DFT results

Crystal  Space group  Theory  Result
Nb2CoPt  P4/mmm  DFT (r2SCAN)  plasma frequency 5.73 eV; RMS Fermi velocity 4.83 ×10⁵ m/s; resistivity–mean free path product (ρλ) 8.00 ×10⁻¹⁶ Ω m²; smallest principal plasma frequency 5.04 eV; maximum plasma frequency 6.04 eV; ρλ along the most favorable axis 6.82 ×10⁻¹⁶ Ω m²
B6 Fe22 Mg1  Fm-3m  DFT (r2SCAN)  plasma frequency 2.76 eV; RMS Fermi velocity 2.27 ×10⁵ m/s; resistivity–mean free path product (ρλ) 19.7 ×10⁻¹⁶ Ω m²; charge-current spin polarization P_j 60 %
Ba1 Ir1 Sb2  R-3m  r2SCAN+rVV10  plasma frequency 3.33 eV; RMS Fermi velocity 5.94 ×10⁵ m/s; resistivity–mean free path product (ρλ) 26.9 ×10⁻¹⁶ Ω m²; smallest principal plasma frequency 2.84 eV; maximum plasma frequency 3.55 eV; ρλ along the most favorable axis 23.6 ×10⁻¹⁶ Ω m²
Rh6 W1 Zn5  Cmmm  DFT (r2SCAN)  plasma frequency 3.43 eV; RMS Fermi velocity 4.11 ×10⁵ m/s; resistivity–mean free path product (ρλ) 19.7 ×10⁻¹⁶ Ω m²; smallest principal plasma frequency 3.10 eV; maximum plasma frequency 3.79 eV; ρλ along the most favorable axis 17.5 ×10⁻¹⁶ Ω m²
In1 Ti2  I4/mmm  DFT (r2SCAN)  plasma frequency 3.49 eV; RMS Fermi velocity 3.68 ×10⁵ m/s; resistivity–mean free path product (ρλ) 16.5 ×10⁻¹⁶ Ω m²; smallest principal plasma frequency 2.19 eV; maximum plasma frequency 3.98 eV; ρλ along the most favorable axis 12.7 ×10⁻¹⁶ Ω m²
Co2 Cr1 Ti3  Cmmm  DFT (r2SCAN)  plasma frequency 4.21 eV; RMS Fermi velocity 3.47 ×10⁵ m/s; resistivity–mean free path product (ρλ) 10.4 ×10⁻¹⁶ Ω m²; smallest principal plasma frequency 3.85 eV; maximum plasma frequency 4.40 eV; ρλ along the most favorable axis 9.48 ×10⁻¹⁶ Ω m²
Al2 Ga9 Zn1  P4/mmm  DFT (r2SCAN)  plasma frequency 11.08 eV; RMS Fermi velocity 14.6 ×10⁵ m/s; resistivity–mean free path product (ρλ) 6.13 ×10⁻¹⁶ Ω m²; smallest principal plasma frequency 10.77 eV; maximum plasma frequency 11.67 eV; ρλ along the most favorable axis 5.53 ×10⁻¹⁶ Ω m²
As2 Ba1 Fe1 Ir1  I-4m2  DFT (r2SCAN)  plasma frequency 1.98 eV; RMS Fermi velocity 2.28 ×10⁵ m/s; resistivity–mean free path product (ρλ) 31.7 ×10⁻¹⁶ Ω m²; smallest principal plasma frequency 1.98 eV; maximum plasma frequency 1.99 eV; ρλ along the most favorable axis 31.3 ×10⁻¹⁶ Ω m²
Sc3Ti2Zn3  Immm  DFT (r2SCAN)  plasma frequency 2.32 eV; RMS Fermi velocity 2.12 ×10⁵ m/s; resistivity–mean free path product (ρλ) 21.4 ×10⁻¹⁶ Ω m²; smallest principal plasma frequency 1.94 eV; maximum plasma frequency 2.52 eV; ρλ along the most favorable axis 18.8 ×10⁻¹⁶ Ω m²
Hf3 S6 Sc1  C2/m  DFT (r2SCAN)  plasma frequency 4.02 eV; RMS Fermi velocity 5.12 ×10⁵ m/s; resistivity–mean free path product (ρλ) 16.6 ×10⁻¹⁶ Ω m²; smallest principal plasma frequency 3.37 eV; maximum plasma frequency 4.36 eV; ρλ along the most favorable axis 14.6 ×10⁻¹⁶ Ω m²
SrIrCuAl5  Imm2  DFT (r2SCAN)  plasma frequency 4.41 eV; RMS Fermi velocity 7.08 ×10⁵ m/s; resistivity–mean free path product (ρλ) 19.5 ×10⁻¹⁶ Ω m²; smallest principal plasma frequency 3.79 eV; maximum plasma frequency 5.32 eV; ρλ along the most favorable axis 13.8 ×10⁻¹⁶ Ω m²
Ir2 Rh1 V1  Amm2  DFT (r2SCAN)  plasma frequency 4.72 eV; RMS Fermi velocity 5.42 ×10⁵ m/s; resistivity–mean free path product (ρλ) 12.4 ×10⁻¹⁶ Ω m²; smallest principal plasma frequency 4.52 eV; maximum plasma frequency 5.09 eV; ρλ along the most favorable axis 10.3 ×10⁻¹⁶ Ω m²
Al2 Zn4 Zr3  C2/m  DFT (r2SCAN)  plasma frequency 3.55 eV; RMS Fermi velocity 4.43 ×10⁵ m/s; resistivity–mean free path product (ρλ) 18.4 ×10⁻¹⁶ Ω m²; smallest principal plasma frequency 2.78 eV; maximum plasma frequency 4.62 eV; ρλ along the most favorable axis 12.3 ×10⁻¹⁶ Ω m²
La3Pt4Ge2  C2/m  DFT (r2SCAN)  plasma frequency 2.84 eV; RMS Fermi velocity 3.57 ×10⁵ m/s; resistivity–mean free path product (ρλ) 24.6 ×10⁻¹⁶ Ω m²; smallest principal plasma frequency 2.13 eV; maximum plasma frequency 3.55 eV; ρλ along the most favorable axis 17.2 ×10⁻¹⁶ Ω m²
Mg5 P1 Pd6  Cmmm  DFT (r2SCAN)  plasma frequency 4.93 eV; RMS Fermi velocity 6.23 ×10⁵ m/s; resistivity–mean free path product (ρλ) 13.4 ×10⁻¹⁶ Ω m²; smallest principal plasma frequency 4.65 eV; maximum plasma frequency 5.11 eV; ρλ along the most favorable axis 12.4 ×10⁻¹⁶ Ω m²
ScCu2  I4/mmm  DFT (r2SCAN)  plasma frequency 4.71 eV; RMS Fermi velocity 5.87 ×10⁵ m/s; resistivity–mean free path product (ρλ) 14.0 ×10⁻¹⁶ Ω m²; smallest principal plasma frequency 4.18 eV; maximum plasma frequency 4.95 eV; ρλ along the most favorable axis 13.2 ×10⁻¹⁶ Ω m²